DFT results

At the PBEsol level, chalcopyrite copper gallium telluride (temperature: 300) shows a lattice thermal conductivity in its best direction at 300 K by the Boltzmann equation in PBEsol of 12.93 W/(m K), a mean lattice thermal conductivity with one isotope of each element at 300 K by the Boltzmann equation in PBEsol of 13.21 W/(m K), a share of the heat-carrying phonons' scattering that is by four-phonon collisions at 300 K by the Boltzmann equation in PBEsol of 17.2 %, a free path beyond which half of the heat is carried at 300 K by the Boltzmann equation in PBEsol of 186.3 nm, a lattice thermal conductivity along a at 300 K by the Boltzmann equation in PBEsol of 12.93 W/(m K) and a lattice thermal conductivity along b at 300 K by the Boltzmann equation in PBEsol of 12.93 W/(m K). In experiments on it, the thermal conductivity is 0.064 W/(cm K), or 6.4 W/(m K) (chalcopyrite).